Simulation summary

## SnSiGe2 (space group Imm2), (110) surface, 3.9 Å film, hydrogen-capped
HSE06 results
calculated Eg^dir: 3.791 eV

## CoPTe (space group P2_13)
WC results
calculated Eg^dir: 0.718 eV

## ordered PbSnSe0.5Te1.5 (space group C2/m), (100) slab, 21.8-Å-thick slab
HSE06 results
calculated Eg^dir: 0.726 eV

## Cs2ThI6 (space group P-3m1)
HISS results
calculated Eg^dir: 4.348 eV

## strontium tellurate (SrTeO4), (100) surface slab, slab thickness of about 8 Å
vdW-DF3-opt2 results
calculated Eg^dir: 1.309 eV

## PtBiS (space group P213), (001) surface, 6.3 Å film
HSE06 results
calculated Eg^dir: 0.803 eV

## Sr3AsBi (space group Pmmn), (100) surface, 7.2 Å film
sX-LDA results
remark: doubtful: the gap is so narrow that the bands may be crossed or inverted
calculated Eg^dir: 0.114 eV

## Cs3Cl2Br (space group P-3m1)
HISS results
calculated Eg^dir: 6.178 eV

## SrHgO2, (11-20) film, about 12 Å thick, with Cd for the outermost Hg
r2SCAN results
calculated Eg^dir: 2.767 eV

## Li5ReN4 (space group Pmmn), (010) slab, 13.4-Å-thick slab
HSE06 results
calculated Eg^dir: 3.418 eV

## SrNiH6 (space group R-3m), (11-20) slab, 9.3-Å-thick slab
HSE06 results
calculated Eg^dir: 3.248 eV

## Tl2TiCl2Br4 (space group C2/m), (110) slab, 11.5-Å-thick slab
HSE06 results
calculated Eg^dir: 2.905 eV